DFT results

Compound  Case  Method  Remark  Activation energy from the adsorbed reactant [eV]
reaction Cu(vtms)* → Cu* + vtms* on Al-terminated θ-CuAl2(001)  vtms: vinyltrimethylsilane, SiC5H12  rev-vdW-DF2  this method missed its lab check; the saddle has no imaginary mode on a rigid slab; the surface itself rearranges  0.31
AlFI3(ads) → AlI3(ads) + F(ads) on IrAl(110) with mixed Al/Ir termination  -  RPBE//rev-vdW-DF2  a bond is so stretched that an adsorbate may be little more than its pieces; the barrier may be far too high, as the path may not begin at the reactant's lowest pose; only an estimate, as no saddle converged  1.74